Simulation summary

LAK predicts that Ca3Sr5Si4 (No. 6) has a calculated band gap of 0.81 eV. HSE06 hybrid DFT gives gadolinium metaborate (GdB3O6) (No. 15) a calculated band gap of 7.27 eV. HSE06 hybrid DFT predicts that PdAg2P2O7 (No. 15) has a calculated band gap of 3.21 eV. r2SCAN meta-GGA gives Dy3NiGaSe7 (P63) (remark: 4f levels left out) a calculated band gap of 1.27 eV. HSE06 hybrid DFT gives MgSiAsP (Cc) a calculated band gap of 1.86 eV. HSE06 hybrid DFT predicts that In2CuAsTe2 (No. 119) has a calculated band gap of 0.61 eV. HSE06 hybrid DFT predicts that Li2Mg3Si2 (R3m) has a calculated band gap of 0.38 eV. HSE06 hybrid DFT predicts that sodium tetrathiostannate (Na4SnS4) (No. 114) has a calculated band gap of 3.20 eV. Measurements on Na4SnS4 (tetragonal, second modification) find a band gap of 3.25 eV. r2SCAN meta-GGA predicts that MgAu2In2 (P-3m1) has a calculated band gap of 0.00 eV. HSE06 hybrid DFT predicts that NaSbP2S6 (No. 4) has a calculated band gap of 3.04 eV. r2SCAN meta-GGA predicts that AgK5I4 (No. 139) has a calculated band gap of 1.98 eV. HSE06 hybrid DFT gives InBi2Se4I (No. 63) a calculated band gap of 1.77 eV. GW (G0W0@r²SCAN) gives sapphire (aluminum oxide) (start: r²SCAN) a calculated band gap of 9.64 eV. Experiment gives Al2O3 (R-3c) a band gap of 8.86 eV (sapphire, perpendicular orientation). HSE06 hybrid DFT gives HgGd2O4 (No. 164) a calculated band gap of 3.81 eV. HSE06 hybrid DFT predicts that YSbS4 (P-1) has a calculated band gap of 2.38 eV. HSE06 hybrid DFT gives potassium beryllium phosphate (KBePO4) (No. 33) a calculated band gap of 7.21 eV.